At the ωB97X-D3(BJ) level, gaseous InCl3(OH2) (name: aquatrichloroindium) shows a shortest distance from the central indium atom to a ligand chlorine atom of 2.295 angstrom, a maximum In–Cl distance (central atom to ligand) of 2.315 angstrom, a d(In–O) of 2.290 angstrom, a smallest ∠(Cl–In–Cl) of 118 °, a widest angle at indium between two In–Cl bonds of 119 ° and a smallest ∠(Cl–In–O) of 91 °. According to PBE0-D3(BJ), gaseous InCl2(OEt) has a shortest In-Cl bond length (center to ligand) of 2.294 angstrom, a longest In-Cl bond length, centre to ligand of 2.312 angstrom, a coordination bond length In-O, central atom to ligand of 1.961 angstrom, an intrinsic atomic orbital charge on the central In of 1.13 e and a central-atom In charge from Bader charge analysis of 1.69 e. According to PBE0-D3(BJ), gaseous [InCl3]2 has a shortest In-Cl bond length (center to ligand) of 2.293 angstrom, a longest In-Cl bond length, centre to ligand of 2.503 angstrom, an intrinsic atomic orbital charge on the central In of 0.96 e, a central-atom In charge from Bader charge analysis of 1.66 e and a d(M···M), M = central atom of 3.596 angstrom. At the ωB97X-D3(BJ) level, gaseous InCl2(dmae)⁻ (doublet, anion of: dichloro(2-dimethylaminoethoxo)indium) shows a shortest distance from the central indium atom to a ligand chlorine atom of 2.509 angstrom, a maximum In–Cl distance (central atom to ligand) of 2.565 angstrom, a d(In–O) of 2.123 angstrom, a d(In–N) of 2.453 angstrom, a θ_Cl-In-Cl of 111 ° and a smallest ∠(Cl–In–N) of 83 °. At the ωB97X-D3(BJ) level, gaseous InCl3(PH3)⁺ (doublet, in loosely held pieces, cation of: trichloro(phosphine)indium) (remark: DFT may falsely share the charge between the ion's pieces) shows a shortest In–Cl distance of 2.236 angstrom and a d(In–P) of 3.765 angstrom. According to ωB97X-D3(BJ), gaseous InCl2(OSiMe3)⁺ (doublet, cation of: dichloro(trimethylsiloxo)indium) has a shortest distance from the central indium atom to a ligand chlorine atom of 2.244 angstrom, a maximum In–Cl distance (central atom to ligand) of 2.274 angstrom, a d(In–O) of 2.012 angstrom, a θ_Cl-In-Cl of 137 °, a smallest ∠(Cl–In–O) of 106 ° and a maximum Cl-In-O angle of 117 °.